According to MACE-MPA-0 (machine-learned potential), the Vac(La)⁰ defect in LaSc₃O₆ (R3) (40-atom supercell, elemental reference states) has a ΔEf of 10.21 eV.

At the SevenNet-l3i5 (machine-learned potential) level, the (100) surface of SrCu2As2 (P4/nmm) (4.2 Å film) shows a surface energy of 0.55 J/m2.

According to GGA-PBEsol, FeAg₅PdCu₂ (Fmm2) has a net magnetization of 0.36 μB/atom.

According to r²SCAN+rVV10, Ni₂Al₂Se₅ (P3̄m1) (remark: not the ground state; doubtful) has a calculated E_gap of 0.00 eV.

At the GGA-PBEsol level, the Oᵢ⁰ defect in K₂CdN₁₂ (C2/m) (45-atom supercell, elemental reference states) shows a ΔEf of 0.26 eV.

At the HSE12s level, a film, in (100) orientation, of SrPt₂ZnGe (thickness ≈ 9 Å, indices referred to the ordered cell, Ni substituted for the outermost Pt) (remark: doubtful) shows a N(E) within ~0.2 eV of EF of 0.357 states/eV per atom.

At the HSEsol level, Co₂PtNi₃ (Amm2) shows a N(E) within ~0.2 eV of EF of 0.333 states/eV per atom, a degree of spin polarisation around EF of -33.79 % and a largest local magnetic moment (spin contribution) of 2.160 μ_B.

At the EAM (force field) level, TiTa₂W₈ (C2/m) shows a lowest zone-center optical phonon frequency (negative if imaginary) of 95.43 1/cm.